| Compound | Space group | System | Theory | Remark | Result |
|---|---|---|---|---|---|
| rutile TiO$_2$, clean (110) surface | - | ordered monolayer of the thiol C6HF5S (R-SH → RS* + H*, R = pentafluorophenyl, H* on a surface anion), 2.61 molecules per square nanometre, with 1 in the computational cell | rev-vdW-DF2 | this kind of calculation missed its lab check; sensitive to the slab's thickness; such changes were mostly too negative | change in work function after coating, taken as the vacuum-level step with band bending neglected 0.41 eV |
| amorphous InGaZnO$_4$ with 6.9 OH/nm² | - | band of the O-H stretch of hydrogen-bonded OH bonded to two Zn (one mode per cell) at the reacting site before the step O-H* + O-WF5* → (O)2WF4* + HF (earlier: WF6 binds at O-H and loses F as HF), A$_{cell}$ = 1.2 nm² | r²SCAN+rVV10 | such values missed their lab check in r2SCAN+rVV10; one small patch, and a learned potential made the glass; rough for a hydrogen-bonded group | Morse-corrected vibrational frequency 3499 cm-1 |
| wurtzite GaN | P63mc | Ge on Ga's site next to Mn on Ga's site, charge 0, spin 5/2, about C1 symmetry | r²SCAN on HSE06 geometries | - | spin population summed over all Ga atoms 0.12 electrons; spin population summed over all Ge atoms 0.01 electrons; spin population summed over all Mn atoms 4.48 electrons; spin population summed over all N atoms 0.39 electrons |
| interstitial H in non-crystalline In-Ge oxide of metal ratio In:Ge = 5:1 | - | - | HSE06 (relaxed in HSE06) | a learned potential made the glass; not checked against measurements; some of its traps are shallow in r2SCAN, and may ionise in a larger cell | standard deviation among sites of the energy of the hydroxyl form with two neighbouring trapped electrons minus that of the hydride form in the -1 charge state 0.43 eV |
| bare Cu(111) | - | band of the bend of CH bonded to two C (mixed with the bend of CH bonded to two C and Cu; the 7th highest in wavenumber of 8 such; one mode per cell) at the reacting site after the step aniline → NHPh* + H* (aniline dissociates at a bond to H), 0.9 nm² cell | r²SCAN+rVV10 | not checked against measurements; the product may have lower forms | I$_{IR}$ per cell (E ⊥ surface) 0.1 km/mol |
| clean (111) surface of rhodium | - | band of the bend of CH bonded to two C and Ru (mixed with the C-C stretch of CH bonded to two C and Ru; the 4th highest in wavenumber of 6 such; 2 modes per cell) at the reacting site after the step RuCp2 → Ru(C5H5)* + C5H5*, A$_{cell}$ = 1.0 nm² | GGA-PBEsol | not checked against measurements; the product may have lower forms | I$_{IR}$ per cell (E ⊥ surface) 0.1 km/mol |
| amorphous InGaO_x (In/Ga = 1/2) | - | O atom (bonded to 3 Ga; 3.00 Å from the defect) at an O vacancy holding one H (charge +1; as H on metal; the missing O was bonded to 1 In and 2 Ga; nearest metals Ga at 1.9 Å, In at 2.3 Å, Ga at 2.5 Å, Ga at 2.8 Å and Ga at 3.5 Å) | r2SCAN meta-GGA | such values missed their lab check; a learned potential made the glass | C_Q(¹⁷O) 5.81 MHz; quadrupolar asymmetry 0.20 |
| sapphire (aluminum(III) oxide) | - | Al-site Os, charge -2, spin 1/2, about C1 symmetry, nucleus: Os with 6 O at 2.08 to 2.39 Å, part of the defect and with the most spin | HSE06 hybrid DFT | transition-metal guests' couplings missed their lab check; this charge is never the stable one; much of the isotropic part may be the PAW potential's error; the PAW potential made test molecules' isotropic parts too large; the orbital term is left out, and may be large; the isotropic part lacks core polarization; in a test radical the isotropic part was over 25% off the all-electron value | principal ¹⁸⁹Os hyperfine coupling constant (smallest in magnitude) 755 MHz; osmium-189 hyperfine tensor eigenvalue with the second-largest absolute value 763 MHz; ¹⁸⁹Os HFC tensor eigenvalue with the largest absolute value 913 MHz |
| α-cristobalite SiO$_2$(101) with a single-silanol density of 4.9 nm⁻² | - | band of the In-O stretch of OH bonded to In (one mode per cell) at the reacting site after the step In-O-H* + HfCl4 → In-O-HfCl3* + HCl (earlier: InMe3 binds at O-H and loses Me as CH4, then H2O replaces the grafted group's Me with OH, releasing CH4 (twice)), A$_{cell}$ = 1.6 nm² | r²SCAN+rVV10 | such values missed their lab check in r2SCAN+rVV10; the product may have lower forms | harmonic normal-mode frequency 574 cm-1; harmonic wavenumber with deuterium substituted for hydrogen 544 cm-1 |
| Si$_4$O$_5$N$_2$ glass | - | reaction Si-N + H2 → Si-H + H-N of one molecule with one Si-N bond, lowest value found among bonds of this type | r²SCAN+rVV10 | barely checked against measurements; a learned potential made the glass; probably about 0.2 eV too low, to judge by coupled cluster on molecules | transition state energy E$_{TS}$ (referenced to the free gas and pristine glass) 1.23 eV |
| indium mononitride | P6$_3$mc | wurtzite, (0001)[2-1-10] shear, all other stress components relaxed | r2SCAN meta-GGA | - | τ$_{true}$(γ = 21%) 8.45 GPa; τ$_{true}$(γ = 24.5%) 8.97 GPa; τ$_{true}$(γ = 28%) 9.05 GPa; τ$_{true}$(γ = 29.8%) 8.93 GPa; τ$_{true}$(γ = 31.5%) 8.60 GPa |
| zincblende gallium monoarsenide | - | Cl interstitial, defect charge +1, carrier-phonon scattering not included | PBEsol (partly with r²SCAN force constants) + T-matrix and Boltzmann transport | the same calculation in r2SCAN missed its lab check on dopants that give free carriers; the defect's scattering is probably a little low; from a small supercell, whose images affect the defect strongly; rough, as an atom is too loosely held to be harmonic | defect density required to reduce the lattice thermal conductivity by 10% at room temperature 7e+18 cm⁻³; defect density required to reduce the lattice thermal conductivity by 50% at room temperature 1.3e+20 cm⁻³ |
| zinc monoxide | P6$_3$mc | Na substituting for Zn at a c-type threading screw dislocation (TSD), pure screw, b = [0001] along its own line, minimum-energy core found, single defect in a cell 10.4 Å long along the line | r2SCAN meta-GGA | not checked against measurements | ε(0/-1) − E$_{VBM}$,bulk at the core 0.46 eV |
| amorphous In-Ga-Zn-O (In:Ga:Zn = 1:1:2) | - | In atom (bonded to 5 O; 3.57 Å from the defect) at an O vacancy (charge +2; the missing O was bonded to 4 Zn; nearest metals Zn at 1.9 Å, Zn at 2.2 Å, Zn at 2.4 Å, Zn at 2.7 Å and Zn at 2.9 Å) | r2SCAN meta-GGA | not checked against measurements; a learned potential made the glass; without the cell's charged background, about 0.2 eV higher per unit of positive charge; with the core hole its sign may differ | In 1s binding energy shift in the initial-state approximation, relative to the In mean in the pristine film 0.31 eV; change in the atom's initial-state In 1s binding energy on introducing the defect 0.02 eV |
| decomposition of SiCl$_4$* into SiCl$_3$* and Cl* over Si-terminated C54 TiSi$_2$(111) with CH$_3$CH(CH$_3$)O preadsorbed at 3.7 × 10¹⁴ cm⁻² | - | lateral cell area: 1.36 nm² | RPBE//rev-vdW-DF2 | the surface itself rearranges; the barrier may be too low, as DFT didn't follow the whole path | transition-state energy referenced to the vapour-phase reactant 1.32 eV |
| reaction Si2H6* → SiH3SiH2* + H* on Si-terminated MnP-type RhSi(011) (axes b < a < c) precovered with 4.4 PF3 per nm² | - | lateral cell area: 1.58 nm² | harmonic transition-state theory on r²SCAN+rVV10//rev-vdW-DF2 | the same calculation in rev-vdW-DF2 missed its lab check on clean surfaces' barriers; any barrier to entering the layer is left out | log10 of the reactive sticking coefficient at 300 °C, neglecting site blocking by the layer -0.9 |
| wurtzite AlN with 16.7% Ca and 16.7% Si on the cation sublattice | - | (0001) film, 0% biaxial strain, Al$_{32}$Ca$_8$Si$_8$N$_{48}$ SQS cell, homogeneous polarization switching via the h-BN-like structure | DFT-LDA | the same calculation in r2SCAN+rVV10 missed its lab check; real films switch at far lower fields | E$_c$,int from the path's maximum slope, forward direction 39.2 MV/cm; theoretical intrinsic coercivity from the steepest slope of the polarization-reversal path, backward 41.0 MV/cm |
| Si$_{0.5}$Ge$_{0.5}$(100), with OH on each dimer's Si and H on its Ge, on alternate sides of the row | - | band of the bend of OH bonded to Si (mixed with the Si-O stretch of OH bonded to Si; 2 modes per cell) at the reacting site after the step O-H* + HfCl4 → O-HfCl3* + HCl, A$_{cell}$ = 1.2 nm² | GGA-PBEsol | not checked against measurements; one random arrangement of the alloy; the product may have lower forms; rough, from few k-points | sum of the two in-plane components of the infrared intensity per cell 310 km/mol |
| the reactant complex of the gas-phase protolysis Sc(Me-amd)Cp2 + N2H4 → Sc(Me-amd)(NH2NH)Cp + CpH | - | singlet; Me-amd: N,N'-dimethylacetamidinate | PBE0-D3(BJ)//ωB97X-D3(BJ) | not checked against measurements | ΔH_298 with respect to the isolated reactants -34.2 kJ mol⁻¹ |
| the reactant complex of the gas-phase protolysis MoO2(acac)2 + HN(CH3)2 → MoO2(N(CH3)2)(acac) + Hacac | - | singlet; Hacac: acetylacetone (enol), acac: acetylacetonate | ωB97X-D3(BJ) | - | entropy change from the isolated reactants at 298 K and 1 bar -176.5 J/(mol K); total Hirshfeld charge of the reactant 1 fragment -0.12 e |
| 2×1-reconstructed (100) face of silicon with each row consisting of identically oriented NH$_2$–Si–Si–H dimers | - | band of the Mo-Cl stretch of Cl bonded to Mo (mixed with the wag of NH2 bonded to Si; motion of the slab's own bonds; 2 modes per cell) at the reacting site after the step N-H* + MoO2Cl2 → N-MoO2Cl* + HCl, A$_{cell}$ = 1.2 nm² | rev-vdW-DF2 | the product may have lower forms | harmonic vibrational frequency (intensity-weighted average) 411 cm-1 |
| cubic diindium trioxide | - | O-site C, spin-polarized, total moment 1 μB at charge state +3 and 0 μB at charge state +2 | HSE06 hybrid DFT | it has rearranged away from the named sites; a lower state was found; one charge is never the lowest (negative U); from an extrapolated curve; such values missed their lab check | Franck–Condon shift d$_{FC}$ in charge state +2, from the geometry of charge state +3 0.93 eV; S (q = +2, from the q = +3 geometry) 45 |
| HfSiO4 | I41/amd | Ti on Hf's site next to a vacancy of O, charge -2, spin 1, about Cs symmetry, nucleus: Si with 3 O at 1.69 to 1.70 Å, 2.85 Å from the atom with the most spin | HSE06 hybrid DFT | the isotropic part lacks core polarization | A$_{iso}$(²⁹Si) 44.9 MHz; ²⁹Si anisotropic hyperfine parameter b (with A∥ = a + 2b) 1.75 MHz |
| amorphous In-Zn oxide (In:Zn = 1:1) | - | O atom (bonded to 4 Zn; 3.74 Å from the defect) at interstitial H (charge -1; as a hydroxyl; nearest metals Zn at 2.3 Å, In at 2.5 Å, Zn at 2.5 Å, Zn at 2.7 Å and In at 3.0 Å) | r2SCAN meta-GGA | such values missed their lab check; a learned potential made the glass; it may ionize in a larger cell; metals trap two of the electrons, and in HSE06 such forms are almost never as stable as charge +1; includes a lasting rearrangement of the glass | C_Q(¹⁷O) -2.46 MHz; quadrupolar asymmetry 0.53 |
| Sr-doped polar orthorhombic Hf$_{0.5}$Zr$_{0.5}$O$_2$ (Pca2₁) with Sr on 6.25% of cation sites and charge-compensating vacancies on 3.12% of O sites | - | (111) film with ε$_{xx}$ = ε$_{yy}$ = +2% in the film plane, one Hf$_{15}$Zr$_{15}$Sr$_2$O$_{62}$ SQS supercell, homogeneous reversal via space group Pbcm, O atoms traversing the cation planes | GGA-PBEsol | the same calculation in r2SCAN+rVV10 missed its lab check; a lower form of the start was found late in this method; real films switch at far lower fields | E$_c$,int from the path's maximum slope, forward direction 20.0 MV/cm; theoretical intrinsic coercivity from the steepest slope of the polarization-reversal path, backward 17.1 MV/cm |
| Ti(0001) with a terrace Cl coverage of 3.4 nm⁻² | - | etch step *TiCl3 + *Cl → TiCl4(g) (the Ti is an adatom, and takes Cl from the terrace), A = 1.19 nm² per surface cell | r²SCAN+rVV10 | not checked against measurements; r2SCAN+rVV10's magnetism here may be an artefact | energy of reaction with the products at infinite separation 5.43 eV; energy change to the adsorbed product in its lowest-energy binding mode found 0.22 eV; product desorption energy, starting from its lowest-energy adsorption mode found 5.20 eV |
| aqueous-phase complexation reaction Hf(OH)$_4$(H$_2$O)$_2$ + C$_5$H$_2$F$_6$O$_2$ ⇌ Hf(C$_5$HF$_6$O$_2$)(OH)$_3$(H$_2$O) + 2 H$_2$O | - | ligand, in any protonation state: hexafluoroacetylacetonate | ωB97M-V/C-PCM//B3LYP-D4 with no outer waters | not checked against measurements, and ωB97M-V/SMD's mean absolute error on binding constants is 9.3 log units | log K$_{eq}$ at 25 °C 10.4 |
| amorphous InGaO_x (In/Ga = 1/1) | - | O atom (bonded to 2 In and 2 Ga at 1.86 to 2.60 Å), defect-free quenched configuration #5 | LAK on r²SCAN geometries | such values missed their lab check; a learned potential made the glass | C_Q(¹⁷O) -3.34 MHz |
| wet chemical oxidation of the Si-Si bond of Si(OH)$_3$-Si(SiH$_3$)$_3$ (Si cluster model) with aqueous H$_2$O$_2$ | - | extra explicit H2O: 3, etchant: 1 mol/L, path: alternative to lowest found, mechanism: multistep oxidation | LC-ωPBE-D3(BJ)/SMD//B3LYP-D4 | this method missed its lab check | Gibbs free energy barrier at 25 °C (largest rise from the reactants or any preceding minimum) 117.7 kJ mol⁻¹ |
| β-ZrF4(-111) | - | ligand transfer F* + AlCl2(CH3) → Cl* + AlFCl(CH3), which hands Cl to a top Zr atom (originally bonded to 6 F), 1.80 nm² cell | ωB97M-V//r²SCAN+rVV10 | not checked against measurements | energy of adsorption before the reaction step (negative if bound) -1.64 eV; net reaction energy including product desorption, relative to the separated reactants 0.06 eV; reaction energy before product desorption, relative to the separated reactants -1.37 eV; desorption energy (E$_{des}$) of the gas-phase product 1.43 eV |
| product-side complex on the gas-phase abstraction pathway from Pt(CH$_3$)$_2$(CO)$_2$ + O to Pt(CH$_2$)(CH$_3$)(CO)$_2$ + OH | - | triplet spin state | ωB97X-D3(BJ) | - | r_C–H (bond cleaved in the reaction) 2.72 Å; Mayer bond order of the C–H bond broken in the reaction 0.02; separation of the oxygen and hydrogen atoms between which the reaction forms a bond 0.97 Å; Mayer bond order for the oxygen–hydrogen bond established in the course of the reaction 0.97 |
| 4H-carborundum | P6$_3$mc | Si-site Y, k configuration on the Si sublattice, M(q = 0) = 1 μ_B, M(q = -1) = 0 μ_B | HISS | - | generalised configuration coordinate offset ΔQ between the 0 and -1 charge states 1.57 amu^½ Å; peak atomic displacement for the 0/-1 charge-state pair 0.14 Å |